formula  theory  remark  σ(E_2OH − E_molecular) at sites beside voids [eV]
water molecule added to amorphous indium–gallium oxide (In:Ga = 1:5), either intact or as two hydroxyl groups  HSE06 (relaxed in HSE06)  a learned potential made the glass; not checked against measurements, and a related check on crystals missed  0.26